HSE06 predicts that the (100) surface of W5Mo7 [C2/m] (6.7 Å film) (remark: doubtful: it includes the strain energy of another functional's geometry) has a surface energy of 3.59 J/m².